Computed values

Task: estimate the DFT (LDA) result for AlZn3GaSe6 (R3m).
Answer: mean atomic volume 21.9 Å3/atom